DFT results

Crystal & Space group & Method & Result \\
\hline
Nb5W4Mn & P4/mmm & DFT (r2SCAN) & DOS(E$_{F}$) (with SOC) 0.61 per eV per atom; cohesive energy E$_{c}$ including the spin-orbit interaction 6.53 eV per atom \\
Ti$_{2}$NiRhSb$_{2}$ & R3m, rhombohedral & DFT (r2SCAN) & DOS(E$_{F}$) (with SOC) 0.61 per eV per atom \\
Sr$_{2}$MgIr$_{3}$Sn$_{4}$ & P$\bar{4}$m2, tetragonal & DFT (r2SCAN) & DOS(E$_{F}$) (with SOC) 0.61 per eV per atom \\
Hf$_{2}$CrPd & P4/mmm, tetragonal & DFT (r2SCAN) & DOS(E$_{F}$) (with SOC) 0.67 per eV per atom \\
Mn$_{2}$TaSe$_{6}$ & C2/m, monoclinic & r2SCAN+rVV10 & DOS(E$_{F}$) (with SOC) 0.37 per eV per atom \\
Hf$_{3}$CoAl$_{3}$Ge$_{2}$ & P$\bar{6}$2m, hexagonal & DFT (r2SCAN) & DOS(E$_{F}$) (with SOC) 0.38 per eV per atom \\
V$_{2}$Co$_{2}$Ir & P4/mbm, tetragonal & DFT (r2SCAN) & DOS(E$_{F}$) (with SOC) 0.80 per eV per atom; cohesive energy E$_{c}$ including the spin-orbit interaction 5.17 eV per atom \\
Y$_{2}$NiAu & Amm2, orthorhombic & DFT (r2SCAN) & DOS(E$_{F}$) (with SOC) 0.59 per eV per atom \\